Computed values

## strontium silver fluoride SrAg₆F₈ (R-3)
GGA-PBEsol results
remark: doubtful: it relaxed to a cell whose proportions differ from the given one's by over 8%
effective mass of electrons: 0.68 m₀

## Li2SiF6 (P321), on the lattice of Li2GeF6
HSE results
effective mass of electrons: 0.65 m₀

## 21R-SiC
GGA-PBEsol results
effective mass of electrons: 0.50 m₀
measured: SiC (α, P63mc): electron mass 0.6 m_e (averaged effective mass)

## ZnAlPSe (R3m)
r²SCAN results
effective mass of electrons: 0.36 m₀

## C₂H₄O₂SSe (Pc)
rev-vdW-DF2 results
effective mass of electrons: 1.03 m₀

## Zn₂SnSiO₆ (R3), on the lattice of Zn2SnGeO6
vdW-DF results
effective mass of electrons: 0.18 m₀

## francium copper silver phosphide Fr₃CuAg₂P₂ (C2/m)
HSE results
effective mass of electrons: 0.32 m₀

## barium chromium niobium oxide Ba₂CrNbO₆ (Fm-3m), +0.8% uniaxial strain along [111]
r²SCAN+rVV10 results
remark: not the ground state
effective mass of electrons: 0.61 m₀